At the PBEsol on rescaled r2SCAN geometries level, a freestanding 1.5-nm-diameter nanowire oriented along the [0001] direction of hexagonal osmium (Os) in P63/mmc (54-atom repeat unit, axial transport at 300 K) (remark: not checked against measurements; functionals differ widely on its moments; the k-mesh may miscount a channel) shows a ballistic Landauer conductance of 21.1 G₀, a Sharvin conductance per unit cross section GSh/A of 0.936 ×10¹⁵ S/m², a bulk-normalized ballistic conductance per area of 0.648, a conductivity relative to bulk at the same constant relaxation time of 0.232 and a majority-spin ballistic conductance fraction G_maj/(G_maj + G_min) of 47 %. According to RPBE on rescaled r2SCAN geometries, a free-standing 0.45 nm diameter [100] nanowire of Al in Fm-3m (4 atoms per repeat, 300 K, current along the wire) (remark: not checked against measurements; run without spin, though it may be magnetic) has a ballistic Landauer conductance of 3.99 G₀, a Sharvin conductance per unit cross section GSh/A of 1.87 ×10¹⁵ S/m², a bulk-normalized ballistic conductance per area of 1.23 and a conductivity relative to bulk at the same constant relaxation time of 0.853. According to PBEsol + non-self-consistent spin-orbit coupling on rescaled r2SCAN geometries, a freestanding 0.46-nm-diameter nanowire oriented along the [10-10] direction of hexagonal tungsten monocarbide (WC) in P-6m2 (8 atoms per unit cell, composition W4C4, T = 300 K, transport along the wire axis) (remark: not checked against measurements; partly reconstructed from the ideal cut) has a ballistic Landauer conductance at μ − EF = -0.2 eV of 0.738 G₀, a ballistic Landauer conductance at μ − EF = -0.1 eV of 0.0244 G₀, a ballistic Landauer conductance at μ − EF = +0.1 eV of 0.0331 G₀ and a ballistic Landauer conductance at μ − EF = +0.2 eV of 0.620 G₀. According to DFT-r2SCAN, a freestanding 0.81-nm-diameter nanowire oriented along the [111] direction of cubic ruthenium monoaluminide (RuAl) in Pm-3m (20 atoms per unit cell, composition Al10Ru10, T = 300 K, transport along the wire axis) (remark: not checked against measurements; magnetic here, unlike the bulk, perhaps spuriously; functionals differ widely on its moments; another spin state competes; very sensitive to the Fermi level) has a ballistic Landauer conductance at μ − EF = -0.2 eV of 2.38 G₀, a ballistic Landauer conductance at μ − EF = -0.1 eV of 2.56 G₀, a ballistic Landauer conductance at μ − EF = +0.1 eV of 3.67 G₀ and a ballistic Landauer conductance at μ − EF = +0.2 eV of 3.33 G₀. At the PBEsol on rescaled r2SCAN geometries level, a freestanding 0.46-nm-diameter nanowire oriented along the [100] direction of tetragonal titanium trialuminide (Al3Ti) in I4/mmm (D022 structure, 4 atoms per repeat, as Al3Ti, 300 K, current along the wire) (remark: not checked against measurements; functionals differ widely on its moments; very sensitive to the Fermi level) shows a ballistic Landauer conductance at μ − EF = -0.2 eV of 3.53 G₀, a ballistic Landauer conductance at μ − EF = -0.1 eV of 3.60 G₀, a ballistic Landauer conductance at μ − EF = +0.1 eV of 0.991 G₀ and a ballistic Landauer conductance at μ − EF = +0.2 eV of 1.36 G₀. At the DFT-r2SCAN level, a free-standing 0.48 nm diameter [110] nanowire of RuSi in Pm-3m (6 atoms per repeat, as Ru3Si3, 300 K, current along the wire) (remark: not checked against measurements; gapped, so only thermal carriers conduct and the value is very unsure) shows a ballistic Landauer conductance of 0.388 G₀, a Sharvin conductance per unit cross section GSh/A of 0.167 ×10¹⁵ S/m², a bulk-normalized ballistic conductance per area of 0.387 and a conductivity relative to bulk at the same constant relaxation time of 0.0774. At the DFT-r2SCAN level, a free-standing 0.48 nm diameter [110] nanowire of Au in Fm-3m (3 atoms per repeat, 300 K, current along the wire) (remark: not checked against measurements) shows a ballistic Landauer conductance at μ − EF = -0.2 eV of 2.94 G₀, a ballistic Landauer conductance at μ − EF = -0.1 eV of 2.99 G₀, a ballistic Landauer conductance at μ − EF = +0.1 eV of 3.00 G₀ and a ballistic Landauer conductance at μ − EF = +0.2 eV of 3.02 G₀. According to DFT-r2SCAN, a freestanding 1.65-nm-diameter nanowire oriented along the [100] direction of tetragonal moly disilicide (MoSi2) in I4/mmm (51 atoms per unit cell, composition Mo17Si34, T = 300 K, transport along the wire axis) (remark: not checked against measurements; magnetic here, unlike the bulk, perhaps spuriously; functionals differ widely on its moments; its moments gain little, and may vanish with more k-points; another spin state competes; the k-mesh may miscount a channel) has a ballistic Landauer conductance of 6.74 G₀, a Sharvin conductance per unit cross section GSh/A of 0.245 ×10¹⁵ S/m², a bulk-normalized ballistic conductance per area of 2.27, a conductivity relative to bulk at the same constant relaxation time of 1.11 and a majority-spin ballistic conductance fraction G_maj/(G_maj + G_min) of 48 %. At the RPBE on rescaled r2SCAN geometries level, a free-standing 0.62 nm diameter [001] nanowire of RhSi in Pnma (14 atoms per repeat, as Rh7Si7, 300 K, current along the wire) (remark: not checked against measurements) shows a ballistic Landauer conductance at μ − EF = -0.2 eV of 0.512 G₀, a ballistic Landauer conductance at μ − EF = -0.1 eV of 1.06 G₀, a ballistic Landauer conductance at μ − EF = +0.1 eV of 1.03 G₀ and a ballistic Landauer conductance at μ − EF = +0.2 eV of 1.40 G₀. At the RPBE on rescaled r2SCAN geometries level, a freestanding 1.72-nm-diameter nanowire oriented along the [001] direction of tetragonal copper dialuminide (CuAl2) in I4/mcm (78 atoms per unit cell, composition Al52Cu26, T = 300 K, transport along the wire axis) (remark: not checked against measurements; the k-mesh may miscount a channel) shows a ballistic Landauer conductance at μ − EF = -0.2 eV of 15.9 G₀, a ballistic Landauer conductance at μ − EF = -0.1 eV of 12.4 G₀, a ballistic Landauer conductance at μ − EF = +0.1 eV of 11.6 G₀ and a ballistic Landauer conductance at μ − EF = +0.2 eV of 14.7 G₀. At the PBEsol on rescaled r2SCAN geometries level, a freestanding 0.81-nm-diameter nanowire oriented along the [010] direction of orthorhombic titanium disilicide (TiSi2) in Fddd (bulk lattice parameters ordered a < b < c, periodic unit Ti10Si20 with 30 atoms, at 300 K, I ∥ wire axis) (remark: not checked against measurements; partly reconstructed from the ideal cut; functionals differ widely on its moments; very sensitive to the Fermi level) shows a ballistic Landauer conductance at μ − EF = -0.2 eV of 2.35 G₀, a ballistic Landauer conductance at μ − EF = -0.1 eV of 2.17 G₀, a ballistic Landauer conductance at μ − EF = +0.1 eV of 2.89 G₀ and a ballistic Landauer conductance at μ − EF = +0.2 eV of 2.74 G₀. According to PBEsol on rescaled r2SCAN geometries, a freestanding 0.81-nm-diameter nanowire oriented along the [110] direction of cubic cobalt monosilicide (CoSi) in P213 (30 atoms per unit cell, composition Co15Si15, T = 300 K, transport along the wire axis) (remark: not checked against measurements; very sensitive to the Fermi level) has a ballistic Landauer conductance of 1.13 G₀, a Sharvin conductance per unit cross section GSh/A of 0.171 ×10¹⁵ S/m², a bulk-normalized ballistic conductance per area of 2.25, a conductivity relative to bulk at the same constant relaxation time of 1.24 and a majority-spin ballistic conductance fraction G_maj/(G_maj + G_min) of 54 %. According to DFT-PBEsol, a freestanding 1.01-nm-diameter nanowire oriented along the [100] direction of cubic platinum (Pt) in Fm-3m (21-atom repeat unit, axial transport at 300 K) (remark: not checked against measurements) has a ballistic Landauer conductance at μ − EF = -0.2 eV of 11.4 G₀, a ballistic Landauer conductance at μ − EF = -0.1 eV of 13.5 G₀, a ballistic Landauer conductance at μ − EF = +0.1 eV of 11.3 G₀ and a ballistic Landauer conductance at μ − EF = +0.2 eV of 9.98 G₀. At the RPBE on rescaled r2SCAN geometries level, a freestanding 0.95-nm-diameter nanowire oriented along the [110] direction of tetragonal tantalum monoarsenide (TaAs) in I41md (20 atoms per unit cell, composition Ta10As10, T = 300 K, transport along the wire axis) (remark: not checked against measurements; partly reconstructed from the ideal cut; gapped, so only thermal carriers conduct and the value is very unsure) shows a ballistic Landauer conductance of 1.25 G₀, a Sharvin conductance per unit cross section GSh/A of 0.133 ×10¹⁵ S/m², a bulk-normalized ballistic conductance per area of 3.06 and a conductivity relative to bulk at the same constant relaxation time of 1.08. At the DFT-r2SCAN level, a freestanding 1.83-nm-diameter nanowire oriented along the [110] direction of cubic rhodium aluminide (RhAl) in Pm-3m (84 atoms per unit cell, composition Al42Rh42, T = 300 K, transport along the wire axis) (remark: not checked against measurements; the k-mesh may miscount a channel) shows a ballistic Landauer conductance at μ − EF = -0.2 eV of 9.34 G₀, a ballistic Landauer conductance at μ − EF = -0.1 eV of 8.91 G₀, a ballistic Landauer conductance at μ − EF = +0.1 eV of 11.8 G₀ and a ballistic Landauer conductance at μ − EF = +0.2 eV of 12.0 G₀. According to DFT-r2SCAN, a freestanding 0.46-nm-diameter nanowire oriented along the [100] direction of cubic scandium trialuminide (Al3Sc) in Pm-3m (4 atoms per unit cell, composition Al3Sc, T = 300 K, transport along the wire axis) (remark: not checked against measurements; magnetic here, unlike the bulk, perhaps spuriously) has a ballistic Landauer conductance at μ − EF = -0.2 eV of 2.01 G₀, a ballistic Landauer conductance at μ − EF = -0.1 eV of 2.00 G₀, a ballistic Landauer conductance at μ − EF = +0.1 eV of 1.52 G₀ and a ballistic Landauer conductance at μ − EF = +0.2 eV of 1.04 G₀. At the PBEsol on rescaled r2SCAN geometries level, a freestanding 0.49-nm-diameter nanowire oriented along the [100] direction of tetragonal niobium monophosphide (NbP) in I41md (4 atoms per unit cell, composition Nb2P2, T = 300 K, transport along the wire axis) (remark: not checked against measurements) shows a ballistic Landauer conductance at μ − EF = -0.2 eV of 1.98 G₀, a ballistic Landauer conductance at μ − EF = -0.1 eV of 1.24 G₀, a ballistic Landauer conductance at μ − EF = +0.1 eV of 0.914 G₀ and a ballistic Landauer conductance at μ − EF = +0.2 eV of 1.01 G₀. According to PBEsol + non-self-consistent spin-orbit coupling on rescaled r2SCAN geometries, a free-standing 0.6 nm diameter [110] nanowire of Mo in Im-3m (8 atoms per repeat, 300 K, current along the wire) (remark: not checked against measurements; functionals differ widely on its moments; the k-mesh may miscount a channel) has a ballistic Landauer conductance of 4.68 G₀, a Sharvin conductance per unit cross section GSh/A of 1.31 ×10¹⁵ S/m², a bulk-normalized ballistic conductance per area of 1.07 and a conductivity relative to bulk at the same constant relaxation time of 0.232. At the RPBE on rescaled r2SCAN geometries level, a freestanding 0.44-nm-diameter nanowire oriented along the [10-10] direction of hexagonal molybdenum monophosphide (MoP) in P-6m2 (6 atoms per unit cell, composition Mo3P3, T = 300 K, transport along the wire axis) (remark: not checked against measurements; partly reconstructed from the ideal cut) shows a ballistic Landauer conductance of 0.996 G₀, a Sharvin conductance per unit cross section GSh/A of 0.494 ×10¹⁵ S/m², a bulk-normalized ballistic conductance per area of 0.827, a conductivity relative to bulk at the same constant relaxation time of 0.440 and a majority-spin ballistic conductance fraction G_maj/(G_maj + G_min) of 100 %. According to PBEsol on rescaled r2SCAN geometries, a freestanding 0.47-nm-diameter nanowire oriented along the [2-1-10] direction of hexagonal dipalladium silicide (Pd2Si) in P-62m (8 atoms per unit cell, composition Pd5Si3, T = 300 K, transport along the wire axis) (remark: not checked against measurements; partly reconstructed from the ideal cut; functionals differ widely on its moments; another spin state competes) has a ballistic Landauer conductance at μ − EF = -0.2 eV of 1.18 G₀, a ballistic Landauer conductance at μ − EF = -0.1 eV of 1.51 G₀, a ballistic Landauer conductance at μ − EF = +0.1 eV of 1.49 G₀ and a ballistic Landauer conductance at μ − EF = +0.2 eV of 1.02 G₀. At the PBEsol on rescaled r2SCAN geometries level, a freestanding 1.01-nm-diameter nanowire oriented along the [110] direction of cubic cobalt disilicide (CoSi2) in Fm-3m (24 atoms per unit cell, composition Co8Si16, T = 300 K, transport along the wire axis) (remark: not checked against measurements; the k-mesh may miscount a channel; run without spin, though it may be magnetic) shows a ballistic Landauer conductance of 4.94 G₀, a Sharvin conductance per unit cross section GSh/A of 0.480 ×10¹⁵ S/m², a bulk-normalized ballistic conductance per area of 0.597 and a conductivity relative to bulk at the same constant relaxation time of 0.270. According to PBEsol on rescaled r2SCAN geometries, a free-standing 0.48 nm diameter [100] nanowire of Mo3Si in Pm-3n (6 atoms per repeat, as Mo4Si2, 300 K, current along the wire) (remark: not checked against measurements; gapped, so only thermal carriers conduct and the value is very unsure) has a ballistic Landauer conductance of 0.0367 G₀, a Sharvin conductance per unit cross section GSh/A of 0.0161 ×10¹⁵ S/m², a bulk-normalized ballistic conductance per area of 0.0198 and a conductivity relative to bulk at the same constant relaxation time of 0.0109. According to RPBE on rescaled PBEsol geometries, a freestanding 0.78-nm-diameter nanowire oriented along the [100] direction of cubic cobalt monoaluminide (CoAl) in Pm-3m (12 atoms per unit cell, composition Al6Co6, T = 300 K, transport along the wire axis) (remark: not checked against measurements) has a ballistic Landauer conductance at μ − EF = -0.2 eV of 8.07 G₀, a ballistic Landauer conductance at μ − EF = -0.1 eV of 7.40 G₀, a ballistic Landauer conductance at μ − EF = +0.1 eV of 5.70 G₀ and a ballistic Landauer conductance at μ − EF = +0.2 eV of 4.30 G₀. At the RPBE on rescaled r2SCAN geometries level, a freestanding 1.24-nm-diameter nanowire oriented along the [110] direction of cubic iridium (Ir) in Fm-3m (23-atom repeat unit, axial transport at 300 K) (remark: not checked against measurements; functionals differ widely on its moments; its moments gain little, and may vanish with more k-points) shows a ballistic Landauer conductance at μ − EF = -0.2 eV of 25.3 G₀, a ballistic Landauer conductance at μ − EF = -0.1 eV of 25.1 G₀, a ballistic Landauer conductance at μ − EF = +0.1 eV of 25.9 G₀ and a ballistic Landauer conductance at μ − EF = +0.2 eV of 25.5 G₀. According to RPBE on rescaled r2SCAN geometries, a freestanding 1.17-nm-diameter nanowire oriented along the [100] direction of cubic AlIr in Pm-3m (24 atoms per unit cell, composition Al12Ir12, T = 300 K, transport along the wire axis) (remark: not checked against measurements) has a ballistic Landauer conductance of 11.7 G₀, a Sharvin conductance per unit cross section GSh/A of 0.822 ×10¹⁵ S/m², a bulk-normalized ballistic conductance per area of 2.38 and a conductivity relative to bulk at the same constant relaxation time of 2.38. At the PBEsol on rescaled r2SCAN geometries level, a free-standing 1.51 nm diameter [2-1-10] nanowire of Ru in P63/mmc (36 atoms per repeat, 300 K, current along the wire) (remark: not checked against measurements; functionals differ widely on its moments; its moments gain little, and may vanish with more k-points; the k-mesh may miscount a channel) shows a ballistic Landauer conductance of 33.2 G₀, a Sharvin conductance per unit cross section GSh/A of 1.45 ×10¹⁵ S/m², a bulk-normalized ballistic conductance per area of 0.983 and a conductivity relative to bulk at the same constant relaxation time of 0.649. At the PBEsol on rescaled r2SCAN geometries level, a freestanding 0.43-nm-diameter nanowire oriented along the [100] direction of orthorhombic Ru2Si in Pnma (6 atoms per unit cell, composition Ru4Si2, T = 300 K, transport along the wire axis) (remark: not checked against measurements) shows a ballistic Landauer conductance of 1.68 G₀, a Sharvin conductance per unit cross section GSh/A of 0.886 ×10¹⁵ S/m², a bulk-normalized ballistic conductance per area of 1.72, a conductivity relative to bulk at the same constant relaxation time of 2.70 and a majority-spin ballistic conductance fraction G_maj/(G_maj + G_min) of 58 %. According to RPBE on rescaled r2SCAN geometries, a free-standing 0.56 nm diameter [111] nanowire of Ag in Fm-3m (10 atoms per repeat, 300 K, current along the wire) (remark: not checked against measurements; partly reconstructed from the ideal cut) has a ballistic Landauer conductance of 3.00 G₀, a Sharvin conductance per unit cross section GSh/A of 0.909 ×10¹⁵ S/m², a bulk-normalized ballistic conductance per area of 1.10 and a conductivity relative to bulk at the same constant relaxation time of 0.968. At the RPBE on rescaled r2SCAN geometries level, a freestanding 0.62-nm-diameter nanowire oriented along the [001] direction of orthorhombic platinum monosilicide (PtSi) in Pnma (12 atoms per unit cell, composition Pt6Si6, T = 300 K, transport along the wire axis) (remark: not checked against measurements; partly reconstructed from the ideal cut) shows a ballistic Landauer conductance at μ − EF = -0.2 eV of 1.44 G₀, a ballistic Landauer conductance at μ − EF = -0.1 eV of 0.832 G₀, a ballistic Landauer conductance at μ − EF = +0.1 eV of 0.831 G₀ and a ballistic Landauer conductance at μ − EF = +0.2 eV of 1.37 G₀. According to DFT-r2SCAN, a free-standing 1.06 nm diameter [100] nanowire of Ta in Im-3m (16 atoms per repeat, 300 K, current along the wire) (remark: not checked against measurements; magnetic here, unlike the bulk, perhaps spuriously; another spin state competes) has a ballistic Landauer conductance at μ − EF = -0.2 eV of 11.6 G₀, a ballistic Landauer conductance at μ − EF = -0.1 eV of 10.4 G₀, a ballistic Landauer conductance at μ − EF = +0.1 eV of 12.8 G₀ and a ballistic Landauer conductance at μ − EF = +0.2 eV of 14.9 G₀. At the DFT-r2SCAN level, a freestanding 0.47-nm-diameter nanowire oriented along the [010] direction of orthorhombic dinickel silicide (Ni2Si) in Pnma (6 atoms per unit cell, composition Ni4Si2, T = 300 K, transport along the wire axis) (remark: not checked against measurements) shows a ballistic Landauer conductance of 4.00 G₀, a Sharvin conductance per unit cross section GSh/A of 1.79 ×10¹⁵ S/m², a bulk-normalized ballistic conductance per area of 2.75 and a conductivity relative to bulk at the same constant relaxation time of 4.08. According to PBEsol + non-self-consistent spin-orbit coupling on rescaled r2SCAN geometries, a freestanding 0.48-nm-diameter nanowire oriented along the [2-1-10] direction of hexagonal tantalum disilicide (TaSi2) in P6222 (6 atoms per unit cell, composition Ta2Si4, T = 300 K, transport along the wire axis) (remark: not checked against measurements; partly reconstructed from the ideal cut; gapped, so only thermal carriers conduct and the value is very unsure) has a ballistic Landauer conductance of 0.705 G₀, a Sharvin conductance per unit cross section GSh/A of 0.303 ×10¹⁵ S/m², a bulk-normalized ballistic conductance per area of 0.816 and a conductivity relative to bulk at the same constant relaxation time of 0.702.